Calculated properties

Sn$_{2}$TaS$_{4}$Se$_{2}$ (C2/m, monoclinic), neutral interstitial Se (Se$_{i}$), 27-atom cell by HSE06+D3(BJ) => density of states within about 0.4 eV of the Fermi energy 0.183 states/eV per atom
Zr$_{2}$Hf$_{2}$S$_{3}$Se$_{5}$ (P1, triclinic), neutral vacant S site (Va$_{S}$) (site 2 of 3), 48-atom cell by HSE06+D3(BJ) (remark: doubtful: the moment doesn't fit the electron count, so bands are partly filled on this k-mesh) => calculated maximum gap around the Fermi energy 0.417 eV, calculated occupied-unoccupied gap 0.000 eV, total spin magnetic moment of the cell 1 μ_B, highest spin magnetic moment among all atomic sites 0.277 μ_B
TaCuRb$_{2}$Se$_{4}$(010) surface (Fddd, orthorhombic), 13.8 Å film by GGA-PBEsol => electron affinity (EA) 2.9 eV
Pd$_{3}$Sr$_{3}$Si (P$\bar{1}$, triclinic), neutral vacant Sr site (Va$_{Sr}$) (next to 6 Pd and 2 Si), 28-atom cell by r2SCAN meta-GGA => average outward displacement of the defect's nearest neighbors 0.025 Å, max. displacement of host atoms 0.663 Å
CrCdRbCl$_{6}$ (P312, trigonal), Mn substitutional on Cr (Mn$_{Cr}$), 1 in 6 by PET-OMat-S (machine-learned potential) => energy of substitution 0.6 eV
CuCa$_{2}$N$_{2}$ (I4/mmm, tetragonal) by HSE06 hybrid DFT => density of states within about 0.4 eV of the Fermi energy 0.502 states/eV per atom
ZnPt$_{2}$Ge$_{2}$, (11$\bar{2}$0) slab, about 9 Å thick (on the ordered crystal's own axes), with Ag for the outermost Pt by GGA-PBEsol => work function 4.4 eV
U$_{2}$N$_{2}$S (P$\bar{3}$m1, trigonal), neutral interstitial N (N$_{i}$), 30-atom cell, from the pure elements by PET-OMat-S (machine-learned potential) => formation energy E$_{f}$ 0.4 eV
Zn$_{2}$PdTa (P4/mmm, tetragonal) by HSE06 hybrid DFT => density of states within about 0.4 eV of the Fermi energy 0.318 states/eV per atom
CrTaC2 (R-3m) by TM => density of states within about 0.4 eV of the Fermi energy 0.445 states/eV per atom, spin polarisation in the vicinity of the Fermi level 31.30 %, highest spin magnetic moment among all atomic sites 1.974 μ_B
ZnRh$_{3}$La$_{2}$ (R$\bar{3}$m, rhombohedral), neutral vacant Rh site (Va$_{Rh}$), 24-atom cell, from the pure elements by GGA-PBEsol => formation energy E$_{f}$ 1.9 eV
Cu$_{3}$Ag$_{2}$Pd$_{6}$ (R$\bar{3}$m, rhombohedral) by PET-OMat-S (machine-learned potential) => K$_{0}$ 140 GPa